| Compound | Space group | System | Method | Result |
|---|---|---|---|---|
| CoCu3Al4(001) | P4/mmm | - | r2SCAN | work function φ 4.45 eV |
| Sc3Te2S2 | R-3m | spin-orbit: if heavy | the Boltzmann equation for a metal (on r2SCAN's electron-phonon coupling, with PBEsol's spin-orbit correction) | phonon-limited electrical resistivity at 300 K (r2SCAN, including any spin-orbit correction) 93.44 uOhm cm; ρel-ph (T = 300 K, lowest-resistivity direction) 67.51 uOhm cm; maximum-to-minimum directional resistivity ratio 5.97; conduction-electron mean free path at 300 K calculated with r2SCAN plus any correction for spin-orbit interaction 4.0 nm; Drude relaxation time at 300 K (r2SCAN, with any spin-orbit correction) 8.5 fs; ρ(300 K) for 8 nm × 8 nm wire (r2SCAN, SOC-corrected where applicable) 92.3 uOhm cm |